{"formula": "Ru2CuAl6", "sg": "C2/m", "xc": "r2SCAN meta-GGA", "shortest distance from Ru to its first shell of neighbours [Å]": 2.575, "longest distance from Ru to its first shell of neighbours [Å]": 3.187}